Task: estimate the DFT (r2SCAN) result for the magnesium silicide MgSi (space group P21/m, monoclinic).
Answer: small-sphere absorption in water over the 400–700 nm range 8.2 μm²/μm³ and small-sphere absorption in water over the 700–1350 nm range 3.4 μm²/μm³

Q: What does DFT (r2SCAN) give for Ni2Zn3 (space group R-3m)?
A: The small-sphere absorption in water over the 400–700 nm range is 19 μm²/μm³ and the small-sphere absorption in water over the 700–1350 nm range is 5.2 μm²/μm³.

Task: estimate the DFT (r2SCAN) result for Pd12P5 (space group I4/m).
Answer: small-sphere absorption in water over the 400–700 nm range 17 μm²/μm³ and small-sphere absorption in water over the 700–1350 nm range 5.7 μm²/μm³

Task: estimate the DFT (r2SCAN) result for the tantalum niobium germanide TaNbGe (space group Fmmm, orthorhombic).
Answer: small-sphere absorption in water over the 400–700 nm range 12 μm²/μm³ and small-sphere absorption in water over the 700–1350 nm range 5.1 μm²/μm³

Q: What does r²SCAN+rVV10 give for La6P5Se (space group C2/m, monoclinic)?
A: The small-sphere absorption in water over the 400–700 nm range is 9.8 μm²/μm³ and the small-sphere absorption in water over the 700–1350 nm range is 2.5 μm²/μm³.

Q: What does DFT (r2SCAN) give for the scandium magnesium cobalt carbide Sc2MgCoC (space group P4/mmm, tetragonal)?
A: The small-sphere absorption in water over the 400–700 nm range is 16 μm²/μm³ and the small-sphere absorption in water over the 700–1350 nm range is 6.8 μm²/μm³.

Task: estimate the DFT (r2SCAN) result for the Ti-Mo-Mn compound Ti2MoMn3 (space group P4/mmm, tetragonal).
Answer: small-sphere absorption in water over the 400–700 nm range 7.2 μm²/μm³ and small-sphere absorption in water over the 700–1350 nm range 3.7 μm²/μm³

Q: What does DFT (r2SCAN) give for the niobium nitride Nb2N (space group Pnnm, orthorhombic)?
A: The small-sphere absorption in water over the 400–700 nm range is 13 μm²/μm³ and the small-sphere absorption in water over the 700–1350 nm range is 5.1 μm²/μm³.

Task: estimate the DFT (r2SCAN) result for the Sr-Ni-Zn compound Sr2Ni2Zn3 (space group C2/m, monoclinic).
Answer: small-sphere absorption in water over the 400–700 nm range 23 μm²/μm³ and small-sphere absorption in water over the 700–1350 nm range 7.1 μm²/μm³

Task: estimate the DFT (r2SCAN) result for the In-Ga-Sn compound In5Ga6Sn (space group C2/m, monoclinic).
Answer: small-sphere absorption in water over the 400–700 nm range 3.3 μm²/μm³ and small-sphere absorption in water over the 700–1350 nm range 1.0 μm²/μm³

Task: estimate the DFT (r2SCAN) result for LaZn2Al4 (space group Cmmm).
Answer: small-sphere absorption in water over the 400–700 nm range 9.8 μm²/μm³ and small-sphere absorption in water over the 700–1350 nm range 2.8 μm²/μm³

Task: estimate the DFT (r2SCAN) result for the praseodymium nickel germanide Pr2Ni3Ge5 (space group Ibam, orthorhombic).
Answer: small-sphere absorption in water over the 400–700 nm range 14 μm²/μm³ and small-sphere absorption in water over the 700–1350 nm range 5.6 μm²/μm³

Q: What does DFT (r2SCAN) give for Mg8Pt4B (space group Fd-3m)?
A: The small-sphere absorption in water over the 400–700 nm range is 20 μm²/μm³ and the small-sphere absorption in water over the 700–1350 nm range is 4.1 μm²/μm³.

Q: What does DFT (r2SCAN) give for SrRh6Sb4 (space group P-6m2)?
A: The small-sphere absorption in water over the 400–700 nm range is 16 μm²/μm³ and the small-sphere absorption in water over the 700–1350 nm range is 5.0 μm²/μm³.

Task: estimate the DFT (r2SCAN) result for the La-Rh-Cu compound LaRhCu4 (space group Cmmm, orthorhombic).
Answer: small-sphere absorption in water over the 400–700 nm range 16 μm²/μm³ and small-sphere absorption in water over the 700–1350 nm range 4.1 μm²/μm³

Q: What does DFT (r2SCAN) give for the yttrium platinum boride Y2Pt5B (space group Cm, monoclinic)?
A: The small-sphere absorption in water over the 400–700 nm range is 17 μm²/μm³ and the small-sphere absorption in water over the 700–1350 nm range is 4.7 μm²/μm³.